Li4CuNBr2 (Immm), Te substituting for Br, 1 in 10 by r2SCAN+D3(BJ) => substitution energy E_sub 1.68 eV
B3Si (Imma), Cr substituting for B (site 2 of 4), 1 in 24 by r2SCAN+rVV10 => substitution energy E_sub 3.98 eV
AlBiPt₂Zr₂ (Fdd2), Ag-on-Pt substitution, 1 of 8 replaced by MACE-MPA-0 (machine-learned potential) => substitution energy E_sub 2.79 eV
Al₃B₂P₅ (R3m), Cd-on-Al substitution (site 2 of 3), 1 of 9 replaced by PET-OMAD-S (machine-learned potential) => substitution energy E_sub 1.77 eV
B2 AlNi, Ti-on-Ni substitution, 1 of 16 replaced by GGA-PBEsol => substitution energy E_sub 1.92 eV
Ti6Rh7Al16 (Fm-3m), Nb substituting for Ti, 1 in 6 by SevenNet-0 (machine-learned potential) => substitution energy E_sub 0.38 eV
As₄BGa₃ (P1), Te-on-B substitution, 1 of 4 replaced by PET-OMat-S (machine-learned potential) => substitution energy E_sub 0.62 eV
B₆NbTa₂ (P3̄1m), Pb-on-Ta substitution, 1 of 6 replaced by r²SCAN => substitution energy E_sub 8.14 eV
MoSe₃TeTi (P3m1), S-on-Se substitution (site 2 of 3), 1 of 12 replaced by HSE (remark: doubtful: it includes the strain energy of another functional's geometry) => substitution energy E_sub -0.15 eV
Cu₃NbS₃Se (R3m), As-on-Se substitution, 1 of 4 replaced by GGA-PBEsol => substitution energy E_sub 1.74 eV
beta-BiO₄Ta, Pt-on-Bi substitution (site 2 of 2), 1 of 4 replaced by MACE-MPA-0 (machine-learned potential) => substitution energy E_sub 3.58 eV
ordered Hf₁.₅Zr₁.₅CN₂ (P3m1), Ge-on-C substitution (next to 6 Zr), 1 of 6 replaced by r²SCAN => substitution energy E_sub 3.85 eV
AgAu₃La₂Si₄ (P4̄m2), Pd-on-Au substitution (5-fold site), 1 of 12 replaced by GGA-PBEsol => substitution energy E_sub -0.84 eV
Ba₂S₃Sr (P3̄m1), Y-on-Ba substitution, 1 of 18 replaced by HSE (remark: doubtful: it includes the strain energy of another functional's geometry) => substitution energy E_sub 0.66 eV
As₂Cu₂LaSr (P3̄m1), Sc-on-Sr substitution, 1 of 4 replaced by r2SCAN+SOC (remark: doubtful: it includes the strain energy of another functional's geometry) => substitution energy E_sub 1.14 eV
HfPt₉Zn₂ (P4/mmm), Au-on-Pt substitution (site 3 of 4), 1 of 18 replaced by HSE => substitution energy E_sub 0.36 eV